Computed values

the transition state of the gas-phase protolysis MnCp2 + CH3OH → Mn(CH3O)Cp + CpH, sextet path / ωB97X-D3(BJ) / Mn-C distance (breaking bond) 2.52 Å / Mn–C Mayer BO (bond being broken) 0.61 / H-O distance (breaking bond) 1.37 Å / H–O Mayer BO (bond being broken) 0.28 / interatomic distance R(Mn-O) of the incipient bond 1.98 Å / Mayer bond order of the developing manganese–oxygen bond 0.52